First-principles data

Calculations on trigonal TiAs2O6Cl2 (space group #147) with SCAN+rVV10 yield a formation energy of -1.78 eV per atom.

Calculations on tetragonal Zr3TiV4Ge4 (space group #107) with SOGGA yield a formation energy of -0.73 eV per atom.

Calculations on tetragonal NbRh2Zn (space group #139) with r2SCAN+D3(BJ)+SOC yield a formation energy of -0.60 eV per atom.

With r2SCAN+D3(BJ), we obtain for NaAgPbCdCl6 (space group R3) (remark: doubtful: it includes the strain energy of another functional's geometry) a formation energy of -1.38 eV per atom.

With DFT-PBEsol, we obtain for monoclinic indium sulfide (space group #15) a formation energy of -0.52 eV per atom. Experiment gives In2S3 (I41/amd) a formation enthalpy of -355.8 kJ/mol, or -0.7375 eV/atom (298 K).

Calculations on CsLi2ScBr6 (space group R-3) with PET-MAD-S 1.6 (machine-learned potential) yield a formation energy of -2.03 eV per atom.

With DFT (LDA), we obtain for tetragonal CaYS2 (space group #123) a formation energy of -2.32 eV per atom.

With RPA@r2SCAN, we obtain for AlSnGe2C3N (space group Pm) a formation energy of 0.07 eV per atom.

With DFT-PBEsol, we obtain for orthorhombic PbCdSn2Te2Se2 (space group #47) a formation energy of -0.35 eV per atom.

Calculations on rhombohedral LaCuO3 with SevenNet-l3i5 (machine-learned potential) yield a formation energy of -2.01 eV per atom.

Calculations on tetragonal silver aluminum sulfide (space group #84) with MACE-MPA-0 (machine-learned potential) yield a formation energy of -0.71 eV per atom.

With DFT-HSE06, we obtain for cubic Ba2CaSeO6 (space group #225) a formation energy of -2.20 eV per atom.

Calculations on tetragonal CaIrSn3 (space group #107) with PET-OMat-S (machine-learned potential) yield a formation energy of -0.40 eV per atom.

With MACE-MPA-0+D3(BJ) (machine-learned potential), we obtain for trigonal BaMgO2 (space group #152) a formation energy of -2.77 eV per atom.

Calculations on monoclinic RbLiZnS2 (space group #15) with r2SCAN+SOC yield a formation energy of -1.31 eV per atom.

Calculations on rhombohedral TaTe2H (space group #160) with MS-PBEl (remark: doubtful: it includes the strain energy of another functional's geometry) yield a formation energy of -0.38 eV per atom.

Calculations on hexagonal Mo4AlC2As (space group #187) with BEEF-vdW yield a formation energy of -0.11 eV per atom.

With DFT-PBEsol, we obtain for trigonal Sn3Sb2Se6 (space group #162) a formation energy of -0.30 eV per atom.

Calculations on rhombohedral CaMgTe2 (space group #166) with PBEsol+D3(BJ) (remark: doubtful: it includes the strain energy of another functional's geometry) yield a formation energy of -1.27 eV per atom.

Calculations on tetragonal W5MoSi2 (space group #115) with DFT-HSE06 (remark: doubtful: it includes the strain energy of another functional's geometry) yield a formation energy of -0.09 eV per atom.

With BLYP, we obtain for rhombohedral CaYSeS (space group #160) a formation energy of -2.04 eV per atom.

Calculations on monoclinic Ga3AlN3As (space group #8) with DFT-r2SCAN yield a formation energy of -0.54 eV per atom.

With DFT-r2SCAN, we obtain for rhombohedral InGaF6 (space group #148) a formation energy of -2.86 eV per atom.

With MACE-MPA-0 (machine-learned potential), we obtain for cubic TiPdNiSn (space group #216) a formation energy of -0.48 eV per atom.